First-principles data

| Compound | Case | Theory | Clamped-ion contribution to the piezoelectric constant e33 [C/m2] | Internal-strain contribution to the piezoelectric constant e33 [C/m2] | Clamped-ion elastic constant C33 [GPa] |
|---|---|---|---|---|---|
| w-AlN with 18.8% Si and 6.25% compensating vacancies on the cation sublattice | cell and ions relaxed to zero stress, one Al$_{36}$Si$_{9}$N$_{48}$ SQS cell, single ferroelectric domain | r²SCAN+rVV10 | -0.43 | 1.94 | 495 |
| Hf$_{0.5}$Zr$_{0.5}$O$_{2}$ (Pca2₁) | biaxially strained (0%) (111) film, one Hf$_{16}$Zr$_{16}$O$_{64}$ special quasi-random supercell, monodomain state, direction 1 the long axis and direction 3 the polar axis, with P measured from fluorite | r²SCAN+rVV10 | 0.64 | -2.16 | 439 |
| Pca2_1 HfO$_{2}$:(La,Gd) with 3.12% La and 3.12% Gd on the cation sublattice and 1.56% charge-compensating V_O on the O sublattice | stress-free, one Hf$_{30}$LaGdO$_{63}$ SQS, monodomain, 1 = long axis, 3 = polarization direction with fluorite as the nonpolar reference | r²SCAN+rVV10 | 0.58 | -2.09 | 436 |
| wurtzite Zn0.67Mg0.33O with Y on 12.5% of the cation sites and compensating vacancies on 6.25% of the cation sites | stress-free, one quasi-random Zn23Mg16Y6O48 cell, single domain | r²SCAN+rVV10 | -0.33 | 1.91 | 255 |
| wurtzite AlN with Sr on 8.33% of the cation sites and Zr on 8.33% of the cation sites | stress-free, one quasi-random Al40Sr4Zr4N48 cell, single domain | r²SCAN+rVV10 | -0.51 | 1.99 | 415 |
| wurtzite-structure GaN containing 12.5 at.% magnesium and 12.5 at.% silicon relative to total cations | cell and ions relaxed to zero stress, one Ga$_{36}$Mg$_{6}$Si$_{6}$N$_{48}$ SQS cell, single ferroelectric domain | r²SCAN+rVV10 | -0.75 | 1.63 | 462 |
| wurtzite GaN with Mg on 4.17% of the cation sites and Si on 4.17% of the cation sites | stress-free, one quasi-random Ga44Mg2Si2N48 cell, single domain | r²SCAN+rVV10 | -0.83 | 1.65 | 465 |
| Y- and W-codoped o-Hf$_{0.5}$Zr$_{0.5}$O$_{2}$ (Pca2₁), Y at 12.5% and W at 6.25% of the cation sublattice | stress-free, one Hf$_{13}$Zr$_{13}$Y$_{4}$W$_{2}$O$_{64}$ SQS, monodomain, 1 = long axis, 3 = polarization direction with fluorite as the nonpolar reference | r²SCAN+rVV10 | 0.61 | -2.38 | 431 |